At the r²SCAN+D3(BJ) level, WTaS$_{2}$Se$_{2}$ in P3m1 (remark: doubtful) shows a density of states within about 0.4 eV of the Fermi level of 0.322 states/eV per atom.
According to LDA+U, CuLaSrO$_{4}$ in Cmmm (-2.4% biaxial strain in the (001) plane, other dimensions held) has a density of states within about 0.4 eV of the Fermi level of 0.253 states/eV per atom.
According to DFT-PBE, Nb2Mo2SSe7 in P3m1 has a density of states within about 0.4 eV of the Fermi level of 0.388 states/eV per atom.
According to optB88-vdW, ReMo$_{3}$S$_{5}$Se$_{3}$ in P3m1 (+2.4% uniaxial strain along [11-20], other dimensions held) has a density of states within about 0.4 eV of the Fermi level of 0.316 states/eV per atom.
According to PBE+D3(BJ), ordered TaS$_{0.75}$Se$_{1.25}$ in Pm (+1% biaxial strain in the (001) plane) (remark: doubtful) has a density of states within about 0.4 eV of the Fermi level of 0.620 states/eV per atom.
At the BLYP level, W$_{2}$SO$_{9}$ in Cmmm (at 6 GPa) shows a density of states within about 0.4 eV of the Fermi level of 0.205 states/eV per atom.
According to r²SCAN+rVV10, PdPtCo$_{2}$ in P4mm has a density of states within about 0.4 eV of the Fermi level of 0.875 states/eV per atom, a spin polarisation near the Fermi level of -67.95 % and a largest spin moment on one atom of 2.221 μB.
According to GFN1-xTB (tight binding), Mo$_{2}$WZrS$_{8}$ in Pmm2 (remark: doubtful: it relaxed to a cell whose proportions differ from the given one's by over 8%) has a density of states within about 0.4 eV of the Fermi level of 0.334 states/eV per atom, a shear modulus (Hill average) of 22.92 GPa, a Young's modulus (Hill average) of 60.29 GPa and a Poisson's ratio (Hill average) of 0.315.